| formula | space group | case | functional | remark | result |
|---|---|---|---|---|---|
| wurtzite AlN | P63mc | C on Al's site, charge -1, C relaxed off the site, no free-carrier scattering, 1e20 defects/cm³ | PBEsol (partly with r2SCAN force constants) + T-matrix and Boltzmann transport | the same calculation in r2SCAN missed its lab check on dopants that give free carriers; the defect's scattering is probably a little low | mode-averaged phonon-defect scattering rate at ν = 2 THz 0.46 ns⁻¹; mode-averaged phonon-defect scattering rate at ν = 3 THz 2.6 ns⁻¹; mode-averaged phonon-defect scattering rate at ν = 4 THz 9.9 ns⁻¹; mode-averaged phonon-defect scattering rate at ν = 6 THz 120 ns⁻¹; mode-averaged phonon-defect scattering rate at ν = 8 THz 140 ns⁻¹; mode-averaged phonon-defect scattering rate at ν = 12 THz 140 ns⁻¹ |
| β-gallium sesquioxide | C2/m, No. 12 | aluminum replacing gallium (Al_Ga), neutral defect on the tetrahedral Ga site, concentration 1 × 10²⁰ cm⁻³ | r2SCAN + T-matrix and Boltzmann transport | this method missed its lab check; the longest shear waves are probably too slow | mode-averaged phonon-defect scattering rate at ν = 1 THz 0.044 ns⁻¹ |
| alpha-aluminum(III) oxide | - | O vacancy, [defect] = 1×10²⁰ cm⁻³, q = +2, ignoring scattering from mobile carriers | PBEsol (partly with r2SCAN force constants) + T-matrix and Boltzmann transport | the same calculation in r2SCAN missed its lab check on dopants that give free carriers; the defect's scattering is probably a little low; a lower structure may have been missed; this charge state may not be the stable one | mode-averaged phonon-defect scattering rate at ν = 2 THz 1.3 ns⁻¹; mode-averaged phonon-defect scattering rate at ν = 3 THz 6.6 ns⁻¹; mode-averaged phonon-defect scattering rate at ν = 4 THz 21 ns⁻¹; mode-averaged phonon-defect scattering rate at ν = 6 THz 100 ns⁻¹; mode-averaged phonon-defect scattering rate at ν = 8 THz 130 ns⁻¹; mode-averaged phonon-defect scattering rate at ν = 12 THz 160 ns⁻¹ |
| cubic boron nitride | - | interstitial hydrogen (H_i), [defect] = 1×10²⁰ cm⁻³, q = +1, ignoring scattering from mobile carriers | PBEsol (partly with r2SCAN force constants) + T-matrix and Boltzmann transport | the same calculation in r2SCAN missed its lab check on dopants that give free carriers; the defect's scattering is probably a little low; from a small supercell, whose images affect the defect strongly; rough, as an atom is too loosely held to be harmonic | mode-averaged phonon-defect scattering rate at ν = 3 THz 0.53 ns⁻¹; mode-averaged phonon-defect scattering rate at ν = 4 THz 2.5 ns⁻¹; mode-averaged phonon-defect scattering rate at ν = 6 THz 88 ns⁻¹; mode-averaged phonon-defect scattering rate at ν = 8 THz 87 ns⁻¹; mode-averaged phonon-defect scattering rate at ν = 12 THz 79 ns⁻¹; mode-averaged phonon-defect scattering rate at ν = 16 THz 45 ns⁻¹ |
| magnesium monoxide (MgO) | - | carbon replacing oxygen (C_O), 1×10²⁰ cm⁻³ defects in the +4 charge state, C displaced on relaxation into an interstitial–vacancy-like pair, without phonon–carrier scattering | HSE06 (partly with r2SCAN force constants) + T-matrix and Boltzmann transport | the same calculation in r2SCAN missed its lab check on dopants that give free carriers; the defect's scattering is probably a little low | mode-averaged phonon-defect scattering rate at ν = 2 THz 13 ns⁻¹; mode-averaged phonon-defect scattering rate at ν = 3 THz 57 ns⁻¹; mode-averaged phonon-defect scattering rate at ν = 4 THz 210 ns⁻¹; mode-averaged phonon-defect scattering rate at ν = 6 THz 250 ns⁻¹; mode-averaged phonon-defect scattering rate at ν = 8 THz 320 ns⁻¹; mode-averaged phonon-defect scattering rate at ν = 12 THz 340 ns⁻¹ |
| zincblende boron monophosphide | - | interstitial silicon (Si_i), with 1 × 10²⁰ cm⁻³ of charge-neutral defects | HSE06 (partly with r2SCAN force constants) + T-matrix and Boltzmann transport | the same calculation in r2SCAN missed its lab check; from a small supercell, whose images affect the defect strongly | mode-averaged phonon-defect scattering rate at ν = 1.5 THz 0.13 ns⁻¹; mode-averaged phonon-defect scattering rate at ν = 2 THz 0.45 ns⁻¹; mode-averaged phonon-defect scattering rate at ν = 3 THz 3.2 ns⁻¹; mode-averaged phonon-defect scattering rate at ν = 4 THz 22 ns⁻¹; mode-averaged phonon-defect scattering rate at ν = 6 THz 180 ns⁻¹; mode-averaged phonon-defect scattering rate at ν = 8 THz 160 ns⁻¹ |
| diamond (carbon) | - | substitutional platinum impurity (Pt_C), defect conc. 1E20/cm3, q = -1, 3 unpaired e⁻, excl. free-carrier scattering | HSE06 (partly with r2SCAN force constants) + T-matrix and Boltzmann transport | the same calculation in r2SCAN missed its lab check on dopants that give free carriers; leaves out scattering by the defect's spin or reorientation; from a small supercell, whose images affect the defect strongly | mode-averaged phonon-defect scattering rate at ν = 4 THz 150 ns⁻¹; mode-averaged phonon-defect scattering rate at ν = 6 THz 140 ns⁻¹; mode-averaged phonon-defect scattering rate at ν = 8 THz 47 ns⁻¹; mode-averaged phonon-defect scattering rate at ν = 12 THz 46 ns⁻¹; mode-averaged phonon-defect scattering rate at ν = 16 THz 110 ns⁻¹; mode-averaged phonon-defect scattering rate at ν = 24 THz 120 ns⁻¹ |
| germanium (Ge) | - | substitutional calcium impurity (Ca_Ge), 1×10²⁰ cm⁻³ defects in the -2 charge state, Ca displaced on relaxation into an interstitial–vacancy-like pair, without phonon–carrier scattering | PBEsol (partly with r2SCAN force constants) + T-matrix and Boltzmann transport | the same calculation in r2SCAN missed its lab check on dopants that give free carriers; from a small supercell, whose images affect the defect strongly; the host's gap nearly or wholly closes in this functional; rough, as an atom is too loosely held to be harmonic; sensitive to a small gap between the defect's levels | mode-averaged phonon-defect scattering rate at ν = 0.5 THz 0.42 ns⁻¹; mode-averaged phonon-defect scattering rate at ν = 1 THz 74 ns⁻¹; mode-averaged phonon-defect scattering rate at ν = 1.5 THz 130 ns⁻¹; mode-averaged phonon-defect scattering rate at ν = 2 THz 120 ns⁻¹; mode-averaged phonon-defect scattering rate at ν = 3 THz 99 ns⁻¹; mode-averaged phonon-defect scattering rate at ν = 4 THz 82 ns⁻¹ |
| rutile SnO2 | P42/mnm | H on O's site, charge +1, no free-carrier scattering, 1e20 defects/cm³ | r2SCAN + T-matrix and Boltzmann transport | this method missed its lab check on dopants that give free carriers; the defect's scattering is probably a little low; rough, as a distortion around the defect is nearly unstable | mode-averaged phonon-defect scattering rate at ν = 1.5 THz 12 ns⁻¹; mode-averaged phonon-defect scattering rate at ν = 2 THz 140 ns⁻¹; mode-averaged phonon-defect scattering rate at ν = 3 THz 68 ns⁻¹; mode-averaged phonon-defect scattering rate at ν = 4 THz 40 ns⁻¹; mode-averaged phonon-defect scattering rate at ν = 6 THz 39 ns⁻¹; mode-averaged phonon-defect scattering rate at ν = 8 THz 50 ns⁻¹ |
| 4H-carborundum | - | nickel replacing silicon (Ni_Si), polytype 4H, Si h-site, defect charge -1, spin 2S = 3, no carrier-phonon scattering, N_def = 1×10²⁰ cm⁻³ | r2SCAN + T-matrix and Boltzmann transport | this method missed its lab check on dopants that give free carriers; the defect's scattering is probably a little low; leaves out scattering by the defect's spin or reorientation | mode-averaged phonon-defect scattering rate at ν = 2 THz 0.16 ns⁻¹; mode-averaged phonon-defect scattering rate at ν = 3 THz 1.1 ns⁻¹; mode-averaged phonon-defect scattering rate at ν = 4 THz 6.4 ns⁻¹; mode-averaged phonon-defect scattering rate at ν = 6 THz 300 ns⁻¹; mode-averaged phonon-defect scattering rate at ν = 8 THz 87 ns⁻¹; mode-averaged phonon-defect scattering rate at ν = 12 THz 84 ns⁻¹ |
| indium monoarsenide (InAs) | - | germanium replacing arsenic (Ge_As), [defect] = 1×10²⁰ cm⁻³, q = -1, ignoring scattering from mobile carriers | r2SCAN + T-matrix and Boltzmann transport | this method missed its lab check on dopants that give free carriers; the defect's scattering is probably a little low; the change in the bonds probably reaches beyond the atoms calculated; the host's gap nearly or wholly closes in this functional | mode-averaged phonon-defect scattering rate at ν = 0.5 THz 0.0082 ns⁻¹; mode-averaged phonon-defect scattering rate at ν = 1 THz 0.36 ns⁻¹; mode-averaged phonon-defect scattering rate at ν = 1.5 THz 15 ns⁻¹; mode-averaged phonon-defect scattering rate at ν = 2 THz 9.1 ns⁻¹ |
| monoclinic HfO2 | P21/c | Be on Hf's site, charge -2, Be relaxed off the site, like an interstitial beside a vacancy, no free-carrier scattering, 1e20 defects/cm³ | PBEsol (partly with r2SCAN force constants) + T-matrix and Boltzmann transport | the same calculation in r2SCAN missed its lab check on dopants that give free carriers; the defect's scattering is probably a little low; the host's anharmonic force constants fit less well than usual | mode-averaged phonon-defect scattering rate at ν = 1.5 THz 13 ns⁻¹; mode-averaged phonon-defect scattering rate at ν = 2 THz 42 ns⁻¹; mode-averaged phonon-defect scattering rate at ν = 3 THz 75 ns⁻¹; mode-averaged phonon-defect scattering rate at ν = 4 THz 82 ns⁻¹; mode-averaged phonon-defect scattering rate at ν = 6 THz 97 ns⁻¹; mode-averaged phonon-defect scattering rate at ν = 8 THz 90 ns⁻¹ |